crystal, space group, case, method, result
cubic Hf2VW, "Fm-3m, #225", -, LDA, average DOS within approximately ±0.2 eV of the Fermi level 1.694 states/eV per atom; Fermi velocity averaged over the Fermi surface 3.795 10⁵ m/s; spin polarization near the Fermi level -9.60 %; highest spin moment of any atom 1.202 μ_B
trigonal LiTlS, "P3m1, #156", applied [0001]–[1-100] shear of +2.25%, PBEsol, "lowest Γ-point phonon frequency excluding acoustic modes (imaginary reported as negative) 106.8 cm⁻¹; relative permittivity ε_r (electronic contribution, averaged over directions) 7.450; static refractive index n(0) averaged over directions 2.729"